Computed values

| Compound | Space group | Case | Functional | Remark | Result |
|---|---|---|---|---|---|
| α-alumina | - | Zr-Zn pair (Zr_Al–Zn_Al), charge -1, spin 1/2, about C1 symmetry, nucleus: Zn with 6 O at 1.91 to 2.24 Å, part of the defect, 2.82 Å from the atom with the most spin | DFT-HSE06 | the isotropic part lacks core polarization | isotropic ⁶⁷Zn hyperfine coupling a 0.29 MHz; axial ⁶⁷Zn hyperfine coupling b (A∥ = a + 2b) 0.39 MHz |
| ordered Hf0.5Zr0.5O2 | Pc, No. 7 | W-F pair (W_Hf–F_O), polar orthorhombic phase, Hf and Zr in alternate (001) planes, charge -1, spin 1, on the O site with 2 Hf and 1 Zr at a mean 2.11 Å, about C1 symmetry | PBEsol on HSE06 geometries | - | net spin on all the F atoms 0.04 electrons; net spin on all the Hf atoms 0.08 electrons; net spin on all the O atoms 0.45 electrons; net spin on all the W atoms 1.38 electrons; net spin on all the Zr atoms 0.05 electrons |
| diffusion of the pair of substitutional Al and a vacancy on Co sites in bulk fluorite CoSi2 | - | - | RPBE | not checked against measurements; the defect's lowest form includes an antisite, and might come apart; a path might leave an antisite behind; may depend on the cell's width | migration barrier 2.35 eV |
| ferroelectric orthorhombic hafnium oxide | - | vacancy-Ti pair (v_O–Ti_Hf), S = 1/2 center of charge +1 and roughly C1 symmetry, on the O site coordinated by 4 Hf at 2.18 Å on average | DFT-HSE06 | the electron may be partly the host's own | net spin on all the Hf atoms 0.03 electrons; net spin on all the O atoms 0.10 electrons; net spin on all the Ti atoms 0.87 electrons |
| zinc-blende GaP | F-43m | N on P's site next to a vacancy of Ga, charge -1, spin 1, about C3v symmetry, nucleus: Ga with 4 P at 2.36 to 2.39 Å, 2.36 Å from the atom with the most spin, mean of 6 alike | PBEsol on HSE06 geometries | - | net spin on the atom (in its Voronoi cell) 0.022 electrons |
| V_O defect in the interface region of Al2O3 on In0.5Ga0.5As(110) | - | 0.3 Å into the amorphous Al2O3 from interface 1, the upper (110) face of In0.5Ga0.5As against Al2O3, at a site bonded to 2 Al + 1 Ga | DFT-HSE06 | one site in one model; one charge is only metastable; includes a wider rearrangement of the stack; the carrier is trapped on other atoms nearby; not converged with the cell's size; this method missed its lab check | transition level above valence band of In0.5Ga0.5As (+1/0) -0.07 eV; transition level below conduction band of In0.5Ga0.5As (+1/0) 0.59 eV; transition level above valence band of amorphous Al2O3 (+1/0) 4.02 eV; transition level below conduction band of amorphous Al2O3 (+1/0) 1.42 eV |
| the reaction Hf(NH)Br4* → Hf(NH)Br3* + Br* on Hf/N-terminated HfN(100) | - | - | harmonic transition-state theory on optB88-vdW//rev-vdW-DF2 | the same calculation in rev-vdW-DF2 missed its lab check on barriers | log10 of the forward rate constant in s⁻¹ (200 °C) 8.5; log10 of the forward rate constant in s⁻¹ (300 °C) 9.2; log10 of the forward rate constant in s⁻¹ (400 °C) 9.6; log10 of the backward rate constant in s⁻¹ (300 °C, per site at unit coverages) 3.1 |
| 4H-silicon carbide | - | Rh incorporated on the Si sublattice, 4H polytype, charge -2, spin 3/2, on the hexagonal site of Si, about C3v symmetry, nucleus: Rh with 4 C at 2.07 to 2.09 Å, part of the defect and with the most spin | r²SCAN on HSE06 geometries | - | net spin on the atom (in its Voronoi cell) 1.347 electrons |
| wurtzite Al0.67Sc0.33N with Y on 16.7% of the cation sites | - | (0001) film at 0% biaxial strain, one quasi-random Al24Sc16Y8N48 cell, lowest unconstrained path found for polarization reversal in 48 formula units | DFT (LDA) | not checked against measurements | switching barrier 40.6 meV per formula unit |
| 4H-SiC (P63mc) with Cd on 2.78% of the C sites (1.3×10²¹ cm⁻³) | - | periodic array of neutral dopants, site beside 4 Si (hexagonal), at the undoped r2SCAN lattice, site symmetry 3m, no spin-orbit coupling | HSE06 on r²SCAN geometries | not checked against measurements; another form is close in energy, and other methods may prefer it | calculated mean energy of the third-lowest majority-spin impurity band in the gap (above the valence band edge) 2.69 eV; calculated bottom of the third-lowest majority-spin impurity band in the gap (above the valence band edge) 2.60 eV; calculated top of the third-lowest majority-spin impurity band in the gap (above the valence band edge) 2.90 eV; filling of the third-lowest majority-spin impurity band in the gap 50 %; share on Cd of the third-lowest majority-spin impurity band in the gap 27 %; share on Cd's neighbors of the third-lowest majority-spin impurity band in the gap 29 % |
| cubic Y2O3 | Ia-3 | Ge on Y's site next to Si on Y's site, charge -2, C1 symmetry, local vibrational mode: the 2nd highest of 3, mainly a stretch of O-Si | RPBE at r²SCAN's lattice | its lab check passed, but had no case like this | harmonic wavenumber 739 cm-1 |
| thermal ALD of CuAl2 on Al/Cu-terminated θ-CuAl2(101) from [Cu(iPr-amd)]2, then Al(C2H5)3 | - | doses: 10 Pa for 2 s then 100 Pa for 10 s, with 5 s purges, iPr-amd: N,N'-diisopropylacetamidinate | a mean-field microkinetic model on rev-vdW-DF2 (worse than guessing on published processes) | this model missed its lab check; growth from the precursor alone may be false; the precursor already loosens a ligand as it lands; the model has no sink for the precursor's carbon, so any that stays limits growth; saturation is unsure, as dense layers rebuild the surface; unlimited, CVD-like growth from an endless supply of gas, off the film's composition, with solid AlN favoured; the amount may depend on the film's assumed reach; the co-reactant alone keeps depositing its own metal | net Al growth per cycle (400 °C) 6600 atoms/nm²; net Cu growth per cycle (400 °C) 44 atoms/nm² |
| Si(OEt)4 adsorbed on a free monolayer of WS2 | - | coverage 0.72 × 10¹⁴ cm⁻², molecular state | r²SCAN+rVV10 | - | net Bader charge on the adsorbate -0.01 e; vacuum level shift on adsorption -0.26 eV |
| slab model of the orthorhombic Pca21 HfO2 (111) surface (free-standing, 6 cation layers) | - | P ∥ c, 1 × (OH⁻ at +P, H⁺ at −P), 2 La_Hf + 1 V_O per 45 Å² cell, dopants in the +P surface cation layer | LDA on r²SCAN+rVV10 geometries | not checked against measurements | solution energy (taking up hexagonal La2O3 and giving off monoclinic HfO2) -1.214 eV per La |
| c-CH2CHCHCHCHCH/Rh(100) | - | - | rev-vdW-DF2 | - | shortest bond from adsorbate C to surface Rh 2.12 Å; longest C-C bond length within the adsorbate 1.52 Å |
| adsorbate-free Al(111) surface | - | ordered monolayer of the phosphonic acid C6H6F9O3P (R-PO(OH)2 → RPO3H* + ½ H2, R = 1H,1H,2H,2H-perfluorohexyl), areal density 3.63 nm⁻², 1-molecule supercell | BEEF-vdW on rev-vdW-DF2 geometries | not checked against measurements | work function of the uncoated surface 4.29 eV |
| rutile titanium dioxide | P4_2/mnm, No. 136 | F-F pair (F_O–F_O), charge 0, spin 1, about C2 symmetry, nucleus: F with 3 Ti at 2.12 to 2.14 Å, part of the defect, 4.06 Å from the atom with the most spin, mean of 2 alike | r²SCAN on HSE06 geometries | - | net spin on the atom (in its Voronoi cell) 0.000 electrons |
| bulk solid Lu(iPr-guan)3 | - | molecular solid, P-1, 2 f.u. per primitive cell, assumed isostructural with the erbium analogue | rev-vdW-DF2 | this method missed its lab check on differences between like compounds | change in zero-point energy on sublimation -4.2 kJ/mol |
| (101) surface of α-cristobalite SiO2 with 4.9 Q³ silanols per nm² | - | reaction O-AlMeCl* + H2O2 → O-AlCl(OOH)* + CH4 (co-reactant's ligand exchange; following O-H* + AlMe2Cl → O-AlMeCl* + CH4; the grafted Al is bonded to one O and one OH of the surface), in-plane supercell area of 1.63 nm² | HSE06-D3(BJ)//r²SCAN+rVV10 with a CCSD(T) cluster correction | not checked against measurements | adsorption energy before reaction (negative if bound) -0.82 eV; reaction energy (from the separated reactants to the separated products) -1.53 eV; reaction energy (from the separated reactants to the adsorbed products, before desorption) -1.73 eV; desorption energy of the gaseous product 0.20 eV |
| Si-C bond cleavage of the SiF3-CH2OH cluster by the OH⁻ anion in aqueous solution (pristine or plasma-exposed low-k film model) | - | 3 additional explicit H₂O, etchant at 1 mol L⁻¹, associative reaction path | DLPNO-CCSD(T)/CBS//B3LYP-D4 plus ωB97M-V/SMD solvation | this method missed its lab check; the change with temperature is unreliable | log10 of the Eyring rate per bond in s⁻¹ (80 °C, 1 mol/L of etchant) -9.2 |
| a-In–Ga–Zn–O with cation ratio In:Ga:Zn = 1:4:1 | - | Ga atom (bonded to 4 O; 2.54 Å from the defect) at interstitial H (charge -1; as a hydroxyl; nearest metals Ga at 2.5 Å, Ga at 2.6 Å, In at 2.8 Å, Ga at 2.8 Å and Ga at 3.6 Å) | DFT-r2SCAN | such values missed their lab check; a learned potential made the glass; metals trap two of the electrons, and in HSE06 such forms are almost never as stable as charge +1 | quadrupole coupling C_Q of ⁷¹Ga -20.1 MHz; field-gradient asymmetry η 0.66 |
| non-crystalline In-Zn oxide of metal composition In:Zn = 5:1 | - | O atom (bonded to 2 In and 1 Zn at 1.94 to 2.08 Å), sample 3, generated by quenching, no defect introduced | LAK on r²SCAN geometries | such values missed their lab check; a learned potential made the glass | quadrupole coupling C_Q of ¹⁷O 3.69 MHz |
| wurtzite gallium nitride | P6_3mc, No. 186 | vacancy-In pair (v_N–In_Ga), charge +2, spin 1/2, about Cs symmetry, nucleus: Ga with 3 N at 1.88 to 1.89 Å, 3.32 Å from the atom with the most spin, mean of 2 alike | DFT-HSE06 | rough, as it's sensitive to the k-mesh; the isotropic part lacks core polarization | isotropic ⁶⁹Ga hyperfine coupling a -16.0 MHz; axial ⁶⁹Ga hyperfine coupling b (A∥ = a + 2b) 19.5 MHz |
| reaction WH2Cp2(g) + 10 O2(g) → W(s) + 10 CO2(g) + 6 H2(g) | - | - | rev-vdW-DF2 | this method missed its lab check, putting depositions too far uphill | electronic reaction energy -40.85 eV; reaction free energy with each gas at 1 bar (200 °C) -44.10 eV; reaction free energy with each gas at 1 bar (300 °C) -44.65 eV; reaction free energy with each gas at 1 bar (400 °C) -45.23 eV |
| non-crystalline Ga-Zn oxide of metal composition Ga:Zn = 1:5 | - | O atom (of a hydroxyl; neighbours Ga at 1.84 Å (which has 4 O), Zn at 2.03 Å (4 O); H at 0.987 Å; 0.99 Å from the defect) at interstitial H (charge +1; as a hydroxyl; nearest metals Zn at 2.3 Å, Zn at 2.4 Å, Zn at 2.4 Å, Ga at 2.6 Å and Zn at 3.1 Å) | HSE06 on r²SCAN geometries | such values missed their lab check; a learned potential made the glass; includes a lasting rearrangement of the glass; the sign means little, as η is near 1 | quadrupole coupling C_Q of ¹⁷O -5.91 MHz; field-gradient asymmetry η 0.91 |
| Ti2CN | I4_1/amd, No. 141 | vacancy-mediated migration of Ir, alloy with ordered site occupancy, diffusing atom at a Ti lattice site, forming a pair with a missing Ti atom | PBEsol on r²SCAN geometries | the same calculation in r2SCAN missed its lab check; diffusion in real samples may be far faster | activation energy of diffusion with equilibrium vacancies (against bulk Ti) 9.92 eV |
| Ge dangling bond backed by two Si and one Ge near the interface of SiO2 on relaxed Si0.75Ge0.25(001) | - | 0.9 Å into the Si0.75Ge0.25 from interface 1, total charge 0, reaction: Ge• + HF → Ge-F + H | HISS | one path at one site in one model; the released atom ends up bonded, not free; not checked against measurements | energy of the initial state relative to the neutral dangling bond alone and HF in the gas -0.07 eV; energy of the transition state relative to the neutral dangling bond alone and HF in the gas 1.49 eV |
| clean Si(001)-2×1, with its top two layers of Ge | - | band of the bend of GeH bonded to three Ge (2 modes per cell) at the reacting site after the step AsH3(g) → AsH2* + H* (at the two atoms of one dimer (bare Ge and bare Ge)), 2.4 nm² cell | DFT-PBEsol | the product may have lower forms | harmonic wavenumber (intensity-weighted mean) 533 cm-1 |
| gaseous TaCl4(Me-amd)⁺ | - | doublet, cation of: tetrachloro(N,N'-dimethylacetamidinato)tantalum | ωB97X-D3(BJ) | - | smallest Cl-Ta-N angle 81 degrees; largest Cl-Ta-N angle 152 degrees; N-Ta-N angle 56 degrees |
| one substitutional zirconium atom on the molybdenum sublattice 4.6 Å beneath the Mo/Si-terminated (110) facet of tetragonal-phase MoSi2 | - | - | RPBE on rescaled rev-vdW-DF2 geometries | the same calculation in rev-vdW-DF2 missed its lab check on pure metals | substitution energy (Zr taken from solid Zr, Mo returned to solid Mo) 1.03 eV |
| gas-phase reaction Ta(NH2)3I2 + NH3 → Ta(NH2)4I + HI | - | - | ωB97M-V//ωB97X-D3(BJ) | this method missed its lab check on transition metals' reaction enthalpies | reaction enthalpy at 298 K 44.6 kJ/mol; Gibbs energy of reaction at 100 °C and 1 bar 44.3 kJ/mol; Gibbs energy of reaction at 200 °C and 1 bar 43.7 kJ/mol; Gibbs energy of reaction at 300 °C and 1 bar 42.8 kJ/mol; Gibbs energy of reaction at 400 °C and 1 bar 41.7 kJ/mol |
| the gas-phase ligand exchange ScH2Br + SiH4 → ScH3 + SiH3Br | - | - | collision-limit rate theory on ωB97M-V//ωB97X-D3(BJ) | not checked against measurements; no saddle was found, and the real rate may be far lower | log10 of an upper bound on the rate constant in cm³ molecule⁻¹ s⁻¹ (100 °C, high-pressure limit) -29.6; log10 of an upper bound on the rate constant in cm³ molecule⁻¹ s⁻¹ (200 °C, high-pressure limit) -25.3; log10 of an upper bound on the rate constant in cm³ molecule⁻¹ s⁻¹ (300 °C, high-pressure limit) -22.5; log10 of an upper bound on the rate constant in cm³ molecule⁻¹ s⁻¹ (400 °C, high-pressure limit) -20.5 |